[r²SCAN] hexagonal Al3Cu2Tb [P6/mmm] (remark: 4f moments left out): magnetization M = 0.00 μB/atom
[r²SCAN] trigonal ReCrBaO6 [P312]: magnetization M = 0.00 μB/atom
[r²SCAN] MgHf3N4 [C2/m]: magnetization M = 0.00 μB/atom
[r²SCAN] rhombohedral AlZnAsSe [R3m]: magnetization M = 0.00 μB/atom
[r²SCAN] orthorhombic Cu2LaSb2 [Cmcm]: magnetization M = 0.00 μB/atom
[HSEsol] chalcopyrite ZnSiAs2 [I-42d]: magnetization M = 0.00 μB/atom
[r²SCAN] orthorhombic GaPtNaO4 [Imma]: magnetization M = 0.00 μB/atom
[r2SCAN+rVV10] monoclinic BaLi3P2 [C2/m]: magnetization M = 0.00 μB/atom
[r²SCAN] La3As2Te [C2/m]: magnetization M = 0.00 μB/atom
[r²SCAN] tetragonal Zn8Ni4Mg [I4/mmm]: magnetization M = 0.00 μB/atom
[r2SCAN+U] triclinic MnVP4O14 [P1] (remark: the magnetic order is undecided): magnetization M = 0.20 μB/atom
[r²SCAN] K3I2Br [P-3m1]: magnetization M = 0.00 μB/atom